AuCu2Sn3 (P-3m1), (10-10) facet, 3.6 Å film; HSE12s (remark: doubtful: it includes the strain energy of another functional's geometry); surface energy γ 0.59 J m⁻²
DyVO4 (I41/a), (001) surface, 5.6 Å film; r2SCAN (remark: doubtful: the cell isn't fully relaxed); surface energy γ 0.60 J m⁻²
CdSe4Sn3 (P4/mmm), (110) facet, 14.7 Å film; BLYP (remark: doubtful: it includes the strain energy of another functional's geometry); surface energy γ 0.12 J m⁻²
Cu4Mg5Pd (P4/mmm), (110) facet, 6.6 Å film; HSE06 (remark: doubtful: it includes the strain energy of another functional's geometry); surface energy γ 1.04 J m⁻²
GdO2 (C2/m), (010) surface, 3.9 Å film; HISS (remark: doubtful: it includes the strain energy of another functional's geometry); surface energy γ 1.21 J m⁻²
CoCuPt2 (R-3m), (10-10) facet, 7.8 Å film; r2SCAN; surface energy γ 1.95 J m⁻²
C2Mn2Sr (I4/mmm), (100) facet, 7.1 Å film; SevenNet-l3i5 (machine-learned potential); surface energy γ 1.52 J m⁻²
CrPt5 (P4/mmm), (110) facet, 5.7 Å film; PBEsol (remark: doubtful); surface energy γ 2.35 J m⁻²
Zr5C4N (Immm), (010) surface, 9.3 Å film; r2SCAN+SOC (remark: doubtful: it includes the strain energy of another functional's geometry); surface energy γ 1.69 J m⁻²
MgRbSb (P4/nmm), (100) facet, 17.0 Å film; TM (remark: doubtful: it includes the strain energy of another functional's geometry); surface energy γ 0.50 J m⁻²
Cd2PbSeTe2 (Cm), (010) facet, 9.0 Å film; r2SCAN; surface energy γ 0.23 J m⁻²
MgO4Se (I-4), (100) facet, 10.8 Å film; MACE-MPA-0 (machine-learned potential); surface energy γ 0.37 J m⁻²
ordered W0.5Mo0.5GeSi (Amm2), (010) facet, 4.6 Å film; HISS (remark: doubtful: it includes the strain energy of another functional's geometry); surface energy γ 2.34 J m⁻²
BeCdHgS3 (P3m1), (11-20) facet, 7.8 Å film; revTPSS (remark: doubtful: it includes the strain energy of another functional's geometry); surface energy γ 0.09 J m⁻²
LaO4Ta (I4_1/a), (101) facet, 9.7 Å film; vdW-DF-C09 (remark: doubtful: it includes the strain energy of another functional's geometry); surface energy γ 1.27 J m⁻²
Ni2P2Sr (I4/mmm), (100) facet, 7.8 Å film; r2SCAN; surface energy γ 0.99 J m⁻²
SrGaTaO5 (C2/c), (110) surface, 10.4 Å film; r2SCAN; surface energy γ 0.96 J m⁻²
Fe2Co3Ga (P-3m1), (10-10) surface, 3.4 Å film; PBEsol; surface energy γ 2.68 J m⁻²
RuV8 (I4/mmm), (110) facet, 18.8 Å film; r2SCAN+SOC; surface energy γ 2.94 J m⁻²
AgAu2Mg4Rh (R-3m), (11-20) facet, 11.3 Å film; r2SCAN+SOC (remark: doubtful: it includes the strain energy of another functional's geometry); surface energy γ 1.09 J m⁻²
Co2NiAl3 (P3m1), (11-20) surface, 5.4 Å film; EAM (force field); surface energy γ 2.43 J m⁻²
UB12 (Fm-3m), (001) surface, 7.4 Å film; rVV10 (remark: doubtful: it includes the strain energy of another functional's geometry); surface energy γ 4.13 J m⁻²
Al2CuPt2Ti (P2/m), (110) facet, 11.3 Å film; HSEsol (remark: doubtful: it includes the strain energy of another functional's geometry); surface energy γ 0.88 J m⁻²
CdPb2Se4Sn (R3m), (11-20) facet, 8.4 Å film; LDA (remark: doubtful: it includes the strain energy of another functional's geometry); surface energy γ 0.40 J m⁻²